Computed values

Formula  System  Functional  Remark  Distance from the attacked Se to the leaving Se [Å]  Distance from the attacked Se to the molecule's Br [Å]  Distance from the molecule's Br to the transferred H [Å]  Distance from the leaving Se to the transferred H [Å]
GeSe$_2$ glass  reaction Se-Se + HBr → Se-Br + H-Se of one molecule with one Se-Se bond, at one 2.41 Å bond picked for a low transition state, with the attacked Se bonded to 1 Ge and 1 Se, and the leaving Se to 1 Ge and 1 Se at an angle of 86° to the bond, with the molecule beside it, before it reacts  r2SCAN+rVV10  a learned potential made the glass  2.42  3.83  1.49  2.18